Relaxed structures from a DFT study of interstitial H near the interface of HfO2 on GaAs(110)

They can include metastable forms and reference structures, such as a clean host or a free molecule. Learned potentials proposed many of the starting structures, and made any amorphous part.

A periodic cell (As48Ga48H5Hf39O78, charge +1), relaxed in r2SCAN:
218
Lattice="11.3358 0 0 0 12.0234 0 -0.0142 0.5917 27.5038" pbc="T T T"
Ga 8.203 2.264 0.081
As 1.258 0.106 0.297
As 6.901 4.366 0.275
Ga 2.837 2.041 0.419
As 1.335 4.032 0.43
Ga 8.691 10.376 0.462
Ga 8.502 6.157 0.618
As 7.343 8.315 0.639
Ga 2.66 10.147 0.564
As 1.292 8.078 0.714
Ga 2.623 6.029 0.779
Ga 5.861 0.175 2.187
As 9.821 2.172 2.181
Ga 0.034 0.228 2.394
As 4.309 2.103 2.402
Ga 11.309 4.082 2.436
Ga 5.649 4.159 2.376
As 4.318 10.239 2.362
As 9.957 6.138 2.549
As 4.342 6.206 2.464
Ga 5.713 8.248 2.488
As 9.96 10.265 2.537
Ga 11.24 8.214 2.674
As 7.091 0.174 4.347
Ga 8.548 2.139 4.293
As 1.443 0.195 4.428
Ga 2.919 2.146 4.407
As 1.457 4.127 4.398
As 7.109 4.168 4.376
Ga 2.828 6.156 4.38
Ga 2.889 10.222 4.393
Ga 8.511 6.178 4.506
As 1.46 8.198 4.52
As 7.139 8.209 4.473
Ga 8.53 10.236 4.501
As 9.941 2.183 6.34
Ga 5.714 0.174 6.372
Ga 5.911 3.859 6.439
Ga 0.04 4.175 6.397
As 4.277 10.224 6.431
Ga 0.039 0.188 6.455
As 4.237 2.15 6.475
As 9.96 6.184 6.467
As 4.181 6.357 6.501
H 3.242 7.551 6.527
Ga 0.05 8.19 6.533
Ga 5.781 8.281 6.48
As 9.971 10.198 6.49
Ga 8.54 2.174 8.364
As 1.451 4.168 8.397
As 7.125 12.192 8.371
Ga 2.846 2.158 8.516
As 7.108 4.207 8.491
Ga 8.547 6.217 8.464
As 7.128 8.221 8.503
Ga 2.855 10.203 8.461
Ga 8.578 10.206 8.511
As 1.42 12.195 8.493
Ga 2.825 6.164 8.634
As 1.438 8.184 8.554
As 9.98 2.209 10.346
Ga 0.063 4.205 10.392
Ga 5.691 12.19 10.357
As 4.247 2.148 10.506
Ga 5.618 4.171 10.482
As 9.936 6.18 10.47
Ga 5.658 8.252 10.478
As 4.208 10.226 10.482
As 9.995 10.181 10.532
As 4.283 6.216 10.579
Ga 0.04 8.164 10.563
Ga 0.036 12.213 10.555
As 7.276 12.196 12.225
Ga 8.501 2.281 12.269
As 1.527 4.177 12.345
Ga 8.385 6.222 12.375
As 7.039 4.197 12.45
As 7.032 8.241 12.472
Ga 8.568 10.139 12.52
Ga 2.737 10.217 12.512
Ga 2.906 2.137 12.608
As 1.455 8.124 12.586
Ga 2.965 6.152 12.701
As 1.366 12.239 12.651
Ga 5.664 12.117 13.945
As 10.02 2.346 14.211
Ga 11.323 4.506 14.161
As 9.671 6.248 14.416
Ga 11.173 8.206 14.429
As 4.157 10.237 14.419
Ga 5.694 4.169 14.537
Ga 5.653 8.261 14.526
As 4.338 2.08 14.581
Ga 11.117 12.233 14.642
As 9.787 10.201 14.687
As 4.313 6.195 14.774
H 8.962 2.411 15.291
O 1.177 5.082 15.413
O 6.485 11.693 15.596
H 6.609 8.495 15.736
O 7.024 4.136 15.952
O 0.4 8.033 16.317
O 0.077 0.73 16.515
Hf 4.367 11.94 16.631
Hf 8.326 5.631 16.742
Hf 1.556 6.268 16.835
O 8.659 7.902 17.213
O 9.059 3.834 17.312
Hf 10.238 9.076 17.339
O 6.525 6.313 17.429
Hf 7.236 11.63 17.383
O 3.077 1.202 17.473
O 5.85 1.209 17.47
O 2.729 10.763 17.481
Hf 6.921 2.881 17.619
O 3.227 7.503 17.63
O 8.526 1.326 17.681
Hf 10.386 2.348 17.652
O 2.879 4.932 17.715
O 5.087 3.797 17.845
O 5.373 10.524 17.781
O 8.979 10.67 17.813
O 0.21 5.535 18.031
Hf 4.631 5.956 18.009
Hf 1.292 12.202 18.062
O 1.077 2.478 18.203
Hf 3.205 3.034 18.383
Hf 3.7 9.307 18.479
O 8.708 5.966 18.75
O 0.064 10.432 18.679
Hf 7.416 7.588 18.93
O 10.805 0.948 19.134
O 10.633 7.947 19.052
O 5.273 7.775 19.231
O 7.249 11.809 19.489
Hf 10.542 5.939 19.64
Hf 9.323 11.704 19.606
O 7.154 3.234 19.655
O 10.416 3.475 19.675
O 2.15 9.077 19.863
O 7.697 9.292 19.885
O 1.925 0.682 19.988
O 4.338 2.15 20.039
O 4.911 5.24 19.978
O 2.249 3.757 20.053
O 4.195 10.383 20.219
Hf 0.717 2.418 20.44
Hf 0.162 9.164 20.374
Hf 6.273 10.493 20.641
O 7.245 6.834 20.826
Hf 8.774 3.401 20.929
O 8.928 1.261 20.976
Hf 5.525 3.461 20.962
O 0.667 6.394 21.037
O 10.13 10.612 21.09
Hf 3.489 0.593 21.239
O 9.406 5.292 21.229
Hf 5.254 6.806 21.259
O 3.283 7.074 21.449
Hf 2.264 5.171 21.554
O 5.423 12.115 21.613
O 10.04 8.044 21.681
Hf 3.121 9.171 21.74
O 5.289 8.836 21.875
O 0.159 1.286 22.09
O 0.888 3.703 22.116
O 7.213 4.344 22.115
O 4.103 4.284 22.242
O 1.136 8.927 22.236
O 7.53 10.859 22.339
O 2.89 1.87 22.586
Hf 8.177 6.268 22.575
O 3.055 11.065 22.575
O 5.93 2.322 22.709
Hf 9.19 9.581 22.736
Hf 9.661 0.9 22.866
O 9.318 2.998 22.857
Hf 0.197 7.252 23.057
O 5.865 6.509 23.181
O 7.74 8.27 23.337
O 1.775 5.896 23.378
Hf 6.258 12.275 23.405
O 9.99 6.056 23.615
Hf 0.94 2.421 23.747
O 10.028 11.145 23.801
Hf 5.803 8.657 23.91
O 3.533 8.814 23.933
Hf 4.219 3.046 23.957
Hf 7.585 3.187 23.997
O 7.907 1.142 24.053
O 10.247 8.602 24.182
O 5.534 10.607 24.307
O 4.59 0.964 24.494
O 7.808 5.327 24.479
O 10.707 1.453 24.618
Hf 3.412 11.396 24.559
O 1.715 12.448 24.673
O 2.422 3.217 24.842
O 4 5.049 24.778
O 0.179 4.225 24.897
O 5.914 3.538 25.018
Hf 5.811 5.691 25.183
O 0.878 7.278 25.168
Hf 2.028 5.255 25.279
O 0.957 9.875 25.328
Hf 9.809 5.089 25.37
Hf 11.297 11.673 25.391
O 5.685 7.628 25.564
Hf 2.552 8.541 25.65
O 8.811 3.371 25.783
Hf 10.731 8.575 26.079
O 3.417 10.312 26.31
O 3.111 6.774 26.417
O 9.738 6.78 26.569
O 10.008 10.433 26.602
H 3.895 2.619 26.788
H 6.416 8.866 26.957
As 7.029 0.7 27.486

A periodic cell (As48Ga48H5Hf39O78, net moment 1 μB), relaxed in r2SCAN:
218
Lattice="11.3358 0 0 0 12.0234 0 -0.0142 0.5917 27.5038" pbc="T T T"
Ga 8.226 2.268 0.095
As 1.292 0.112 0.278
As 6.917 4.371 0.272
Ga 2.863 2.059 0.419
As 1.337 4.038 0.419
Ga 8.712 10.384 0.481
Ga 8.517 6.163 0.624
As 7.363 8.326 0.634
Ga 2.679 10.15 0.561
Ga 2.645 6.027 0.747
As 1.306 8.081 0.704
Ga 5.865 0.189 2.198
As 9.86 2.162 2.164
Ga 0.074 0.236 2.376
As 4.316 2.122 2.41
Ga 5.684 4.17 2.398
As 4.349 6.211 2.413
As 4.327 10.243 2.365
Ga 11.329 4.085 2.45
Ga 5.725 8.249 2.483
As 10.009 10.272 2.534
As 9.977 6.143 2.55
Ga 11.277 8.206 2.69
As 7.1 0.176 4.349
Ga 8.574 2.134 4.272
As 1.45 0.215 4.427
Ga 2.936 2.163 4.439
As 7.156 4.116 4.369
As 1.476 4.154 4.41
Ga 2.856 6.19 4.358
As 7.182 8.237 4.445
Ga 2.886 10.241 4.399
Ga 8.498 6.159 4.49
Ga 8.556 10.254 4.479
As 1.483 8.209 4.558
As 4.603 6.182 6.027
As 9.943 2.186 6.343
Ga 5.695 0.176 6.372
Ga 5.785 4.1 6.383
Ga 0.036 4.189 6.407
Ga 5.77 8.273 6.418
As 4.261 10.205 6.434
Ga 0.036 0.194 6.46
As 4.281 2.175 6.476
As 9.937 6.183 6.47
Ga 0.022 8.188 6.54
As 9.96 10.205 6.495
H 3.738 6.203 7.511
Ga 8.514 2.19 8.363
As 1.417 4.172 8.429
As 7.116 12.188 8.369
As 1.42 0.188 8.496
Ga 2.851 2.18 8.486
As 7.079 4.189 8.459
Ga 8.509 6.189 8.469
As 7.084 8.199 8.485
Ga 2.839 10.211 8.463
Ga 8.541 10.188 8.508
As 1.391 8.225 8.566
Ga 2.701 6.204 8.816
Ga 5.673 12.197 10.347
As 9.947 2.191 10.362
Ga 0.027 4.182 10.406
As 4.234 2.158 10.499
Ga 5.609 4.184 10.46
As 9.918 6.176 10.471
Ga 5.629 8.24 10.479
As 4.196 10.226 10.486
As 9.964 10.182 10.538
Ga 0.01 8.168 10.577
Ga 0.017 12.211 10.55
As 4.247 6.215 10.68
As 7.246 12.193 12.232
Ga 8.474 2.275 12.28
As 1.511 4.176 12.358
As 7.019 4.198 12.448
Ga 8.373 6.218 12.375
As 7.016 8.237 12.475
Ga 8.544 10.141 12.525
Ga 2.726 10.21 12.512
Ga 2.894 2.137 12.599
As 1.443 8.116 12.6
As 1.357 12.233 12.648
Ga 2.958 6.143 12.786
Ga 5.639 12.111 13.948
As 10.003 2.339 14.225
Ga 11.31 4.501 14.171
As 9.66 6.247 14.421
Ga 11.159 8.209 14.431
As 4.136 10.226 14.431
Ga 5.693 4.16 14.54
Ga 5.654 8.264 14.54
As 4.318 2.079 14.586
Ga 11.115 12.229 14.635
As 9.773 10.204 14.695
As 4.332 6.187 14.853
H 8.954 2.381 15.316
O 1.169 5.087 15.418
O 6.475 11.694 15.598
H 6.612 8.52 15.746
O 7.028 4.126 15.955
O 0.393 8.033 16.322
O 0.075 0.724 16.517
Hf 4.361 11.941 16.627
Hf 8.327 5.624 16.744
Hf 1.543 6.27 16.842
O 8.658 7.904 17.218
O 9.058 3.83 17.32
Hf 10.233 9.079 17.337
O 6.53 6.308 17.431
Hf 7.228 11.625 17.383
O 3.074 1.201 17.479
O 5.846 1.206 17.474
O 2.724 10.764 17.484
Hf 10.382 2.342 17.644
Hf 6.916 2.878 17.62
O 3.211 7.509 17.636
O 8.521 1.322 17.684
O 2.866 4.936 17.729
O 5.079 3.795 17.835
O 5.369 10.524 17.781
O 8.973 10.671 17.818
O 0.197 5.53 18.031
Hf 4.622 5.962 17.983
Hf 1.288 12.201 18.063
O 1.072 2.478 18.203
Hf 3.204 3.036 18.382
Hf 3.697 9.308 18.479
O 0.062 10.433 18.679
O 8.707 5.966 18.753
Hf 7.412 7.585 18.927
O 10.8 0.948 19.134
O 10.633 7.947 19.054
O 5.269 7.774 19.222
O 7.243 11.809 19.489
Hf 10.538 5.941 19.644
Hf 9.316 11.706 19.606
O 7.151 3.233 19.654
O 10.414 3.475 19.68
O 2.147 9.081 19.863
O 7.693 9.292 19.881
O 1.922 0.681 19.989
O 4.339 2.15 20.035
O 4.916 5.236 19.97
O 2.249 3.753 20.055
O 4.194 10.384 20.219
Hf 0.714 2.419 20.438
Hf 0.16 9.166 20.374
Hf 6.272 10.49 20.643
O 7.243 6.835 20.825
Hf 8.771 3.403 20.929
O 8.922 1.262 20.975
Hf 5.523 3.463 20.961
O 0.666 6.393 21.036
O 10.128 10.614 21.089
Hf 3.488 0.594 21.236
O 9.402 5.294 21.231
Hf 5.252 6.798 21.253
O 3.281 7.073 21.442
Hf 2.262 5.172 21.552
O 5.422 12.114 21.612
O 10.041 8.047 21.681
Hf 3.122 9.17 21.739
O 5.289 8.832 21.868
O 0.158 1.286 22.086
O 0.886 3.703 22.113
O 7.212 4.344 22.115
O 4.102 4.287 22.238
O 1.136 8.926 22.235
O 7.531 10.861 22.336
O 2.892 1.872 22.581
Hf 8.171 6.269 22.577
O 3.054 11.065 22.57
O 5.929 2.322 22.706
Hf 9.191 9.582 22.739
Hf 9.661 0.899 22.865
O 9.32 2.997 22.853
Hf 0.196 7.253 23.061
O 5.865 6.508 23.177
O 7.738 8.272 23.334
O 1.775 5.897 23.374
Hf 6.257 12.277 23.404
O 9.987 6.058 23.614
Hf 0.939 2.423 23.745
O 10.028 11.147 23.8
Hf 5.799 8.652 23.907
O 3.535 8.81 23.923
O 7.908 1.142 24.049
Hf 4.223 3.046 23.957
Hf 7.592 3.188 24.003
O 10.247 8.605 24.183
O 5.532 10.606 24.295
O 4.591 0.964 24.494
O 7.807 5.33 24.479
O 10.707 1.454 24.615
Hf 3.411 11.398 24.555
O 1.716 12.454 24.658
O 2.422 3.215 24.835
O 4.006 5.041 24.773
O 0.178 4.225 24.886
O 5.919 3.534 25.017
Hf 5.815 5.687 25.193
O 0.876 7.282 25.161
Hf 2.032 5.252 25.276
O 0.963 9.882 25.314
Hf 9.813 5.091 25.372
Hf 11.304 11.677 25.393
O 5.69 7.627 25.561
Hf 2.551 8.544 25.644
O 8.817 3.371 25.773
Hf 10.735 8.58 26.084
O 3.429 10.311 26.297
O 3.119 6.772 26.378
O 9.748 6.786 26.564
O 10.022 10.441 26.6
H 3.917 2.653 26.78
H 6.456 8.891 26.935
As 7.047 0.706 27.496

A periodic cell (As48Ga48H5Hf39O78, charge +1), relaxed in r2SCAN:
218
Lattice="11.3358 0 0 0 12.0234 0 -0.0142 0.5917 27.5038" pbc="T T T"
Ga 8.188 2.267 0.079
As 1.25 0.105 0.299
As 6.884 4.37 0.283
Ga 2.83 2.04 0.422
As 1.325 4.03 0.424
Ga 8.681 10.377 0.459
Ga 8.49 6.158 0.617
As 7.33 8.316 0.648
Ga 2.652 10.149 0.559
Ga 2.62 6.025 0.749
As 1.286 8.077 0.714
Ga 5.863 0.186 2.194
As 9.793 2.156 2.18
Ga 0.026 0.232 2.396
As 4.302 2.107 2.404
Ga 5.667 4.145 2.41
Ga 11.267 4.066 2.411
As 4.346 6.207 2.442
As 4.312 10.252 2.356
Ga 5.708 8.269 2.506
As 9.942 10.272 2.541
As 9.94 6.139 2.553
Ga 11.214 8.22 2.661
Ga 2.559 6.196 4.07
Ga 8.53 2.154 4.308
As 1.437 0.215 4.43
As 7.086 0.172 4.354
Ga 2.948 2.145 4.433
As 1.41 4.095 4.387
As 7.09 4.148 4.418
Ga 2.899 10.261 4.388
Ga 8.48 6.156 4.506
As 7.117 8.2 4.497
As 1.421 8.266 4.542
Ga 8.511 10.23 4.511
H 3.495 6.204 5.654
As 9.941 2.183 6.349
Ga 5.707 0.178 6.38
Ga 0.023 4.189 6.422
As 4.255 10.221 6.438
Ga 0.039 0.193 6.466
As 4.273 2.165 6.483
Ga 5.766 4.088 6.474
As 9.932 6.182 6.473
Ga 5.758 8.298 6.514
As 9.96 10.205 6.496
Ga 0.01 8.184 6.56
As 4.509 6.189 6.815
Ga 8.55 2.171 8.385
As 1.474 4.191 8.394
As 7.129 12.19 8.376
As 1.422 0.186 8.502
Ga 2.86 2.166 8.496
As 7.13 4.168 8.493
Ga 8.53 6.192 8.488
As 1.459 8.196 8.528
As 7.138 8.226 8.52
Ga 2.852 10.224 8.47
Ga 8.581 10.211 8.53
Ga 2.849 6.197 8.652
As 10.002 2.202 10.358
Ga 0.078 4.204 10.388
Ga 5.694 12.198 10.359
As 4.252 2.157 10.501
Ga 5.644 4.173 10.475
As 9.95 6.179 10.472
Ga 5.664 8.253 10.493
As 4.215 10.228 10.486
As 10.021 10.174 10.533
As 4.291 6.215 10.614
Ga 0.065 8.151 10.558
Ga 0.05 12.214 10.571
As 7.29 12.195 12.222
Ga 8.515 2.283 12.272
As 1.539 4.178 12.348
Ga 8.398 6.22 12.378
As 7.051 4.196 12.454
As 7.047 8.241 12.48
Ga 8.584 10.137 12.517
Ga 2.75 10.214 12.517
Ga 2.919 2.139 12.605
As 1.468 8.121 12.591
Ga 2.977 6.15 12.73
As 1.384 12.237 12.661
Ga 5.678 12.116 13.943
As 10.033 2.347 14.218
Ga -0.001 4.509 14.162
As 9.681 6.248 14.421
Ga 11.179 8.208 14.428
As 4.173 10.235 14.422
Ga 5.709 4.166 14.538
Ga 5.673 8.263 14.536
As 4.351 2.077 14.578
Ga 11.129 12.233 14.641
As 9.796 10.204 14.689
As 4.338 6.193 14.795
H 8.979 2.401 15.304
O 1.196 5.097 15.404
O 6.496 11.697 15.596
H 6.624 8.504 15.748
O 7.034 4.134 15.956
O 0.406 8.037 16.318
O 0.08 0.729 16.518
Hf 4.371 11.945 16.627
Hf 8.333 5.63 16.744
Hf 1.555 6.273 16.838
O 8.665 7.904 17.215
O 9.062 3.834 17.32
Hf 10.242 9.078 17.337
O 6.531 6.313 17.43
Hf 7.238 11.629 17.385
O 3.08 1.206 17.471
O 5.853 1.209 17.472
O 2.732 10.767 17.478
Hf 10.389 2.348 17.649
Hf 6.924 2.881 17.62
O 3.226 7.507 17.628
O 8.53 1.325 17.688
O 2.877 4.937 17.72
O 5.088 3.798 17.842
O 5.376 10.527 17.781
O 8.98 10.669 17.816
O 0.202 5.531 18.022
Hf 4.632 5.96 17.997
Hf 1.296 12.204 18.061
O 1.08 2.481 18.203
Hf 3.208 3.038 18.381
Hf 3.702 9.311 18.475
O 0.066 10.436 18.679
O 8.71 5.969 18.753
Hf 7.418 7.589 18.928
O 10.809 0.952 19.137
O 10.64 7.947 19.051
O 5.274 7.777 19.227
O 7.252 11.811 19.492
Hf 10.544 5.937 19.638
Hf 9.326 11.709 19.603
O 7.155 3.236 19.656
O 10.419 3.479 19.679
O 2.151 9.08 19.861
O 7.695 9.293 19.888
O 1.927 0.683 19.989
O 4.339 2.152 20.039
O 4.911 5.241 19.976
O 2.25 3.758 20.053
O 4.195 10.389 20.218
Hf 0.718 2.419 20.439
Hf 0.162 9.167 20.371
Hf 6.274 10.496 20.64
O 7.245 6.835 20.825
Hf 8.775 3.404 20.929
O 8.928 1.265 20.976
Hf 5.525 3.465 20.959
O 0.667 6.393 21.036
O 10.129 10.614 21.088
Hf 3.49 0.594 21.237
O 9.406 5.295 21.229
Hf 5.253 6.808 21.253
O 3.282 7.076 21.447
Hf 2.265 5.172 21.551
O 5.424 12.117 21.614
O 10.04 8.046 21.679
Hf 3.121 9.173 21.736
O 5.287 8.839 21.873
O 0.158 1.287 22.09
O 0.891 3.704 22.118
O 7.212 4.346 22.115
O 4.102 4.284 22.24
O 1.136 8.928 22.236
O 7.529 10.862 22.341
O 2.889 1.869 22.588
Hf 8.174 6.269 22.573
O 3.055 11.067 22.574
O 5.93 2.324 22.71
Hf 9.188 9.584 22.732
Hf 9.659 0.903 22.865
O 9.317 3 22.858
Hf 0.194 7.253 23.052
O 5.862 6.511 23.178
O 7.738 8.271 23.334
O 1.773 5.9 23.375
Hf 6.257 12.276 23.406
O 9.987 6.058 23.615
Hf 0.94 2.42 23.745
O 10.026 11.146 23.799
Hf 5.803 8.658 23.907
O 3.531 8.815 23.93
Hf 4.218 3.047 23.955
Hf 7.581 3.189 23.995
O 7.906 1.145 24.054
O 10.243 8.603 24.179
O 5.531 10.608 24.306
O 4.59 0.967 24.496
O 7.804 5.329 24.479
O 10.705 1.454 24.619
Hf 3.412 11.4 24.556
O 1.711 12.446 24.673
O 2.421 3.216 24.842
O 3.997 5.05 24.774
O 0.176 4.226 24.893
O 5.911 3.541 25.018
Hf 5.808 5.694 25.179
O 0.871 7.278 25.167
Hf 2.023 5.253 25.27
O 0.949 9.875 25.33
Hf 9.806 5.09 25.369
Hf 11.291 11.675 25.39
O 5.688 7.631 25.562
Hf 2.544 8.545 25.639
O 8.805 3.376 25.787
Hf 10.723 8.574 26.075
O 3.409 10.313 26.307
O 3.111 6.776 26.404
O 9.729 6.781 26.569
O 9.999 10.432 26.601
H 3.889 2.62 26.792
H 6.393 8.862 26.973
As 7.017 0.7 27.484

A periodic cell (As48Ga48H5Hf39O78, charge -1), relaxed in r2SCAN:
218
Lattice="11.3358 0 0 0 12.0234 0 -0.0142 0.5917 27.5038" pbc="T T T"
Ga 8.173 2.257 0.095
As 1.233 0.108 0.292
As 6.875 4.369 0.269
Ga 2.813 2.054 0.424
As 1.291 4.043 0.404
Ga 8.652 10.389 0.465
Ga 8.466 6.169 0.617
As 7.308 8.327 0.639
Ga 2.642 10.153 0.568
As 1.268 8.083 0.697
Ga 2.603 6.028 0.77
Ga 5.822 0.189 2.191
As 9.755 2.146 2.165
Ga 11.331 0.227 2.393
As 4.277 2.126 2.403
Ga 11.223 4.057 2.404
Ga 5.633 4.185 2.404
As 4.288 6.212 2.443
As 4.289 10.242 2.365
As 9.913 6.144 2.544
Ga 5.672 8.238 2.5
As 9.917 10.268 2.532
Ga 11.204 8.219 2.67
As 7.059 0.174 4.345
Ga 8.491 2.163 4.309
As 1.366 4.117 4.319
As 1.424 0.208 4.409
Ga 2.884 2.174 4.426
As 7.052 4.155 4.415
Ga 2.73 6.141 4.35
Ga 2.84 10.224 4.394
Ga 8.451 6.16 4.509
As 1.422 8.204 4.503
As 7.082 8.202 4.493
Ga 8.481 10.226 4.51
H 3.561 6.022 5.643
As 9.929 2.176 6.34
Ga 0.028 0.194 6.444
Ga 5.671 0.194 6.375
Ga 0.014 4.181 6.369
As 4.241 10.224 6.419
As 4.255 2.192 6.454
Ga 5.723 4.15 6.49
As 9.922 6.185 6.467
Ga 0.007 8.196 6.508
Ga 5.707 8.263 6.518
As 9.95 10.215 6.49
As 4.95 6.204 7.435
Ga 8.583 2.152 8.409
As 1.459 4.208 8.36
Ga 2.842 10.217 8.449
As 7.135 12.192 8.363
As 1.424 0.193 8.491
Ga 2.85 2.187 8.468
As 7.178 4.115 8.491
Ga 8.495 6.196 8.479
As 1.439 8.196 8.503
As 7.176 8.28 8.51
Ga 2.861 6.211 8.573
Ga 8.608 10.226 8.552
Ga 5.684 12.2 10.33
As 10.042 2.191 10.383
Ga 0.09 4.215 10.369
Ga 5.652 4.21 10.436
As 4.259 2.176 10.48
As 9.953 6.186 10.46
Ga 0.075 8.154 10.544
Ga 5.674 8.22 10.459
As 4.222 10.214 10.469
As 4.249 6.219 10.648
As 10.055 10.197 10.552
Ga 0.093 12.22 10.586
As 7.289 12.194 12.205
Ga 8.518 2.283 12.265
As 1.546 4.189 12.35
As 7.051 4.199 12.443
Ga 8.409 6.221 12.367
As 7.048 8.239 12.478
Ga 8.588 10.136 12.506
Ga 2.774 10.201 12.502
Ga 2.939 2.153 12.585
As 1.477 8.115 12.598
As 1.428 12.236 12.674
Ga 3.011 6.153 12.764
Ga 5.689 12.113 13.932
As 10.039 2.335 14.225
Ga 0.004 4.5 14.158
As 9.687 6.245 14.424
Ga 11.183 8.211 14.418
As 4.186 10.229 14.425
Ga 5.729 4.165 14.53
Ga 5.699 8.263 14.548
As 4.366 2.078 14.574
Ga 11.157 12.226 14.623
As 9.803 10.208 14.697
As 4.364 6.189 14.858
H 8.997 2.359 15.326
O 1.186 5.064 15.431
O 6.516 11.705 15.591
H 6.639 8.523 15.768
O 7.053 4.127 15.962
O 0.413 8.03 16.323
O 0.089 0.726 16.52
Hf 4.375 11.952 16.61
Hf 8.348 5.621 16.741
Hf 1.554 6.268 16.836
O 8.674 7.907 17.219
O 9.077 3.83 17.326
Hf 10.249 9.083 17.325
O 6.549 6.307 17.434
Hf 7.236 11.62 17.381
O 3.086 1.208 17.471
O 5.86 1.206 17.471
O 2.737 10.77 17.473
Hf 10.398 2.339 17.635
Hf 6.928 2.878 17.62
O 3.221 7.514 17.632
O 8.537 1.319 17.7
O 2.878 4.94 17.736
O 5.092 3.794 17.833
O 5.379 10.528 17.768
O 8.98 10.667 17.824
O 0.21 5.535 18.036
Hf 4.634 5.967 17.968
Hf 1.303 12.203 18.059
O 1.085 2.484 18.204
Hf 3.215 3.041 18.383
Hf 3.708 9.315 18.469
O 0.076 10.437 18.671
O 8.72 5.968 18.753
Hf 7.425 7.585 18.923
O 10.816 0.954 19.136
O 10.645 7.95 19.051
O 5.279 7.777 19.214
O 7.247 11.81 19.493
Hf 10.547 5.943 19.645
Hf 9.322 11.719 19.598
O 7.158 3.238 19.655
O 10.425 3.482 19.685
O 2.154 9.087 19.858
O 7.693 9.289 19.889
O 1.932 0.682 19.987
O 4.348 2.152 20.036
O 4.922 5.238 19.967
O 2.258 3.755 20.058
O 4.203 10.386 20.211
Hf 0.721 2.422 20.436
Hf 0.164 9.172 20.368
Hf 6.278 10.493 20.645
O 7.247 6.834 20.821
Hf 8.779 3.408 20.927
O 8.924 1.268 20.971
Hf 5.529 3.469 20.962
O 0.67 6.394 21.039
O 10.128 10.619 21.081
Hf 3.493 0.599 21.237
O 9.404 5.299 21.233
Hf 5.255 6.804 21.244
O 3.284 7.075 21.439
Hf 2.264 5.174 21.556
O 5.422 12.112 21.619
O 10.042 8.05 21.674
Hf 3.121 9.173 21.735
O 5.285 8.836 21.867
O 0.155 1.288 22.083
O 0.884 3.707 22.111
O 7.214 4.344 22.114
O 4.104 4.288 22.24
O 1.136 8.926 22.229
O 7.531 10.867 22.339
O 2.886 1.876 22.576
Hf 8.167 6.271 22.578
O 3.048 11.067 22.563
O 5.925 2.321 22.705
Hf 9.188 9.583 22.731
Hf 9.657 0.898 22.86
O 9.319 2.998 22.852
Hf 0.19 7.255 23.06
O 5.862 6.508 23.168
O 7.732 8.275 23.331
O 1.773 5.901 23.375
Hf 6.252 12.277 23.411
O 9.98 6.061 23.617
Hf 0.928 2.427 23.744
O 10.021 11.147 23.793
Hf 5.789 8.648 23.907
O 3.523 8.82 23.929
O 7.905 1.143 24.047
Hf 4.216 3.046 23.956
Hf 7.591 3.189 24.004
O 10.242 8.608 24.173
O 5.528 10.603 24.298
O 4.578 0.961 24.488
O 7.801 5.331 24.479
O 10.698 1.453 24.611
Hf 3.398 11.392 24.554
O 1.707 12.452 24.66
O 2.414 3.219 24.827
O 4 5.04 24.783
O 0.167 4.223 24.874
O 5.913 3.53 25.012
Hf 5.81 5.682 25.2
O 0.86 7.282 25.157
Hf 2.022 5.254 25.281
O 0.943 9.884 25.31
Hf 9.806 5.091 25.378
Hf 11.29 11.677 25.399
O 5.678 7.621 25.556
Hf 2.529 8.545 25.653
O 8.804 3.374 25.775
Hf 10.709 8.583 26.084
O 3.404 10.317 26.299
O 3.093 6.774 26.39
O 9.718 6.794 26.557
O 9.989 10.439 26.59
H 3.857 2.626 26.774
H 6.378 8.909 26.96
As 6.981 0.702 27.467
